With r2SCAN+U, we obtain for CrSnSbO<sub>6</sub> (space group P4<sub>2</sub>nm, No. 102) a calculated density of 6.38 g/cm³ and an energy relative to the most stable decomposition products of -4 meV per atom. With r2SCAN+rVV10, we obtain for Bi<sub>4</sub>O<sub>7</sub> (space group P-1, No. 2) a calculated density of 9.30 g/cm³, an energy relative to the most stable decomposition products of -10 meV per atom and a cohesive energy per atom of 3.97 eV per atom. With DFT-r2SCAN, we obtain for TiCrRh2B2 (space group P-62m) a calculated density of 8.15 g/cm³, an energy relative to the most stable decomposition products of 69 meV per atom, a cohesive energy per atom of 5.86 eV per atom and an electronic density of states at the Fermi level N(E<sub>F</sub>) of 0.39 per eV per atom. With r2SCAN+rVV10, we obtain for Zr3Bi2Sb (space group Cmcm) a calculated density of 9.20 g/cm³, an energy relative to the most stable decomposition products of -9 meV per atom, a cohesive energy per atom of 4.94 eV per atom and an electronic density of states at the Fermi level N(E<sub>F</sub>) of 0.56 per eV per atom. With r2SCAN+rVV10, we obtain for SnW<sub>2</sub>O<sub>8</sub> (space group C2/c, No. 15) a calculated density of 7.43 g/cm³, an energy relative to the most stable decomposition products of 115 meV per atom and a cohesive energy per atom of 6.03 eV per atom. Calculations on Sc<sub>2</sub>TiN<sub>3</sub> (space group Immm, No. 71) with DFT-r2SCAN yield a calculated density of 4.69 g/cm³, an energy relative to the most stable decomposition products of 12 meV per atom, a cohesive energy per atom of 6.60 eV per atom and an electronic density of states at the Fermi level N(E<sub>F</sub>) of 0.24 per eV per atom. With r2SCAN+rVV10, we obtain for Sr<sub>3</sub>InRhO<sub>6</sub> (space group R-3c, No. 167) a calculated density of 6.33 g/cm³, an energy relative to the most stable decomposition products of -57 meV per atom and a cohesive energy per atom of 5.30 eV per atom. With r2SCAN+U, we obtain for ordered In<sub>0.5</sub>Ga<sub>0.5</sub>F<sub>3</sub> (space group R-3, No. 148) a calculated density of 4.77 g/cm³ and an energy relative to the most stable decomposition products of -6 meV per atom. With r2SCAN+rVV10, we obtain for Na<sub>4</sub>Sn<sub>2</sub>Bi<sub>5</sub> (space group P2/m, No. 10) a calculated density of 6.48 g/cm³, an energy relative to the most stable decomposition products of 142 meV per atom, a cohesive energy per atom of 2.34 eV per atom and an electronic density of states at the Fermi level N(E<sub>F</sub>) of 0.37 per eV per atom. Calculations on Sc<sub>5</sub>Co<sub>2</sub>In<sub>4</sub> (space group Pbam, No. 55) with DFT-r2SCAN yield a calculated density of 6.13 g/cm³, an energy relative to the most stable decomposition products of 2 meV per atom, a cohesive energy per atom of 4.05 eV per atom and an electronic density of states at the Fermi level N(E<sub>F</sub>) of 0.48 per eV per atom. With DFT-PBEsol, we obtain for Ta2NiAs (space group P21/m) a calculated density of 13.75 g/cm³, an energy relative to the most stable decomposition products of 22 meV per atom and an electronic density of states at the Fermi level N(E<sub>F</sub>) of 0.51 per eV per atom. Calculations on Y<sub>12</sub>Ni<sub>6</sub>Cd (space group Im-3, No. 204) with DFT-r2SCAN yield a calculated density of 5.54 g/cm³, an energy relative to the most stable decomposition products of 1 meV per atom, a cohesive energy per atom of 4.42 eV per atom and an electronic density of states at the Fermi level N(E<sub>F</sub>) of 1.02 per eV per atom. Calculations on La<sub>6</sub>HfO<sub>12</sub> (space group R-3, No. 148) with DFT-r2SCAN yield a calculated density of 6.45 g/cm³, an energy relative to the most stable decomposition products of 96 meV per atom, a cohesive energy per atom of 6.83 eV per atom and an electronic density of states at the Fermi level N(E<sub>F</sub>) of 0.47 per eV per atom. Calculations on Y<sub>11</sub>Ge<sub>10</sub> (space group I4/mmm, No. 139) with DFT-r2SCAN yield a calculated density of 5.76 g/cm³, an energy relative to the most stable decomposition products of 24 meV per atom, a cohesive energy per atom of 4.97 eV per atom and an electronic density of states at the Fermi level N(E<sub>F</sub>) of 0.38 per eV per atom. With DFT-r2SCAN, we obtain for rubidium tungstate (space group C2/m, No. 12) a calculated density of 4.86 g/cm³, an energy relative to the most stable decomposition products of -122 meV per atom and a cohesive energy per atom of 5.34 eV per atom. Calculations on CaInP (space group P4/nmm) with r2SCAN+rVV10 yield a calculated density of 4.05 g/cm³, an energy relative to the most stable decomposition products of 45 meV per atom, a cohesive energy per atom of 3.68 eV per atom and an electronic density of states at the Fermi level N(E<sub>F</sub>) of 0.25 per eV per atom. With r2SCAN+rVV10, we obtain for K<sub>2</sub>Zn<sub>3</sub>SnP<sub>4</sub> (space group C222, No. 21) a calculated density of 3.79 g/cm³, an energy relative to the most stable decomposition products of 74 meV per atom and a cohesive energy per atom of 2.84 eV per atom. Calculations on Co<sub>3</sub>Ni<sub>13</sub> (space group Amm2, No. 38) with r2SCAN+rVV10 yield a calculated density of 9.34 g/cm³, an energy relative to the most stable decomposition products of 39 meV per atom, a cohesive energy per atom of 4.90 eV per atom and an electronic density of states at the Fermi level N(E<sub>F</sub>) of 1.31 per eV per atom. With r2SCAN+U, we obtain for β-copper niobate a calculated density of 5.63 g/cm³ and an energy relative to the most stable decomposition products of -3 meV per atom. As measured, CuNb2O6 (phase not stated) has a density of 5.6 g/cm³. With DFT-r2SCAN, we obtain for CaGe(BO<sub>3</sub>)<sub>2</sub> (space group R-3, No. 148) a calculated density of 3.82 g/cm³, an energy relative to the most stable decomposition products of 6 meV per atom and a cohesive energy per atom of 6.14 eV per atom. Calculations on CuNbO<sub>3</sub>F (space group P-1, No. 2) with r2SCAN+U yield a calculated density of 5.35 g/cm³ and an energy relative to the most stable decomposition products of 40 meV per atom. Calculations on K<sub>2</sub>Zn<sub>6</sub>O<sub>7</sub> (space group Pnnm, No. 58) with DFT-r2SCAN yield a calculated density of 4.96 g/cm³, an energy relative to the most stable decomposition products of 5 meV per atom and a cohesive energy per atom of 3.63 eV per atom. Calculations on magnesium telluromolybdate (space group P2<sub>1</sub>2<sub>1</sub>2, No. 18) with r2SCAN+rVV10 yield a calculated density of 4.92 g/cm³, an energy relative to the most stable decomposition products of -1 meV per atom and a cohesive energy per atom of 5.08 eV per atom. Calculations on clinopyroxene magnesium metagermanate (space group C2/c, No. 15) with DFT-r2SCAN yield a calculated density of 4.43 g/cm³, an energy relative to the most stable decomposition products of -8 meV per atom and a cohesive energy per atom of 5.17 eV per atom. Measurements on MgGeO3 (ilmenite, R-3) find a density of 4.97 g/cm³.